DFT results

Within DFT-PBEsol, Ca3YAl8 [P3m1] is found to have a density of states within about 0.4 eV of the Fermi level of 0.523 states/eV per atom.